Task: estimate the r2SCAN + T-matrix and Boltzmann transport result for V_Se in zincblende ZnSe (+2 charge state, 1 × 10²⁰ defects per cm³, excluding phonon scattering by free carriers) (remark: this method missed its lab check on dopants that give free carriers; the defect's scattering is probably a little low; a lower structure may have been missed; this charge state may not be the stable one).
Answer: mode-averaged phonon-defect scattering rate at ν = 0.5 THz 0.42 ns⁻¹, mode-averaged phonon-defect scattering rate at ν = 1 THz 10 ns⁻¹, mode-averaged phonon-defect scattering rate at ν = 1.5 THz 78 ns⁻¹, mode-averaged phonon-defect scattering rate at ν = 2 THz 94 ns⁻¹ and mode-averaged phonon-defect scattering rate at ν = 3 THz 110 ns⁻¹